formula & space group & system & theory & remark & result \\
\hline
KRuO3 & R-3m & - & SevenNet-l3i5 (machine-learned potential) & without LO-TO splitting & highest-frequency Γ mode without LO–TO splitting 582 cm^-1 \\
IrB & Pnma & (010) face, 7.6 Å film & SCAN+rVV10 & doubtful: it includes the strain energy of another functional's geometry & surface energy per unit area 2.75 J m-2 \\
Hf3V2Ge3 & P63/mcm & Ta substituting for Hf, 1 in 12 & r²SCAN & - & electronic DOS in a window of about ±0.4 eV centered on the Fermi energy 0.568 states/eV per atom \\
HfSn2SiO8 & I-4m2 & substitutional gallium on the silicon site, 1 in 4 & PET-OMat-S (machine-learned potential) & - & energy of substitution 4.30 eV \\
LiSeAsS & Cm & (010) surface, 5.3 Å film & HSEsol & - & calculated E_g^dir 1.724 eV \\
TiCr2Te2S4 & Cm & - & rVV10 & - & electronic DOS in a window of about ±0.4 eV centered on the Fermi energy 0.493 states/eV per atom; spin polarisation near the Fermi level 56.62 %; maximum local spin moment 2.516 μB; mixing energy relative to TiCr2Te6 and TiCr2S6 in the C2/m structure -11.06 meV per atom \\
BaCdOS & P6_3mc & (11-20) face, 6.3 Å film & HISS & - & calculated E_g^dir 3.582 eV \\
La2IrPd & P2_1/m & (010) face, 4.4 Å film & r²SCAN & doubtful: it includes the strain energy of another functional's geometry & surface energy per unit area 0.88 J m-2 \\
BaAuZnIn & R3m & (11-20) face, 4.5 Å film & PBEsol & - & vacuum work function 3.45 eV \\
InGa3ScAlN6 & R3 & neutral nitrogen vacancy (next to 3 Ga and 1 Sc), 24-atom cell, from the pure elements & PET-MAD-S 1.6 (machine-learned potential) & - & formation energy E_f 3.03 eV \\
PtCu2Al2 & P3m1 & - & PBEsol & - & E_f -0.46 eV atom⁻¹ \\
CrMo2WPt4Pd4 & Pmm2 & - & PBEsol & - & net magnetization 0.12 μB per atom \\
Ag9Cu & P4/mmm & (101) face, 11.3 Å film & r²SCAN & - & vacuum work function 4.14 eV \\
Mg2Zn3S2Te3 & R3m & (11-20) face, 8.4 Å film & LDA & - & EA 3.51 eV \\
HfSnS4 & P3m1 & neutral sulfur vacancy (site 4 of 8), 48-atom cell, from the pure elements & PET-MAD-S 1.6+D3(BJ) (machine-learned potential) & - & formation energy E_f 2.18 eV \\
YCoSb2 & P4/nmm & - & HSEsol & - & electronic DOS in a window of about ±0.2 eV centered on the Fermi energy 0.477 states/eV per atom; spin polarisation near the Fermi level -46.47 %; maximum local spin moment 1.742 μB \\
Ru7Co3 & P-6m2 & substitutional gallium on the cobalt site (site 2 of 2), 11.1% Ga & vdW-DF2 & - & electronic DOS in a window of about ±0.4 eV centered on the Fermi energy 1.081 states/eV per atom; spin polarisation near the Fermi level -6.62 %; total spin moment m_s of the cell 8.233 μB; maximum local spin moment 1.091 μB \\
Ca2AsI & R-3m & (11-20) face, 6.5 Å film & HSE06 & - & EA 2.65 eV \\
AuBi & Fm-3m & (110) face, 18.6 Å film & HSE06 & doubtful: it includes the strain energy of another functional's geometry & surface energy per unit area 0.48 J m-2 \\
VW2Si6 & C222 & neutral carbon interstitial defect, 36-atom cell, from the pure elements & mBEEF & doubtful: it includes the strain energy of another functional's geometry & formation energy E_f 4.15 eV \\
InGaAl2S4Se2 & Cm & - & r2SCAN+D3(BJ) & - & average electron effective mass 0.31 m_e \\
ordered Pt3Al0.5In0.5 & Fm-3m & - & r²SCAN & - & electronic DOS in a window of about ±0.4 eV centered on the Fermi energy 0.615 states/eV per atom; G_H 84.47 GPa; VRH Young's modulus 226.1 GPa; elastic constant C11 317.6 GPa; elastic constant C12 190.4 GPa; elastic constant C44 102.1 GPa \\
YPt5Al2 & I4/mmm & (100) face, 10.2 Å film & optB88-vdW & - & vacuum work function 4.71 eV \\
Zn3Ru2OsF18 & P3 & - & SOGGA & doubtful: the cell isn't fully relaxed & net magnetization 0.25 μB per atom \\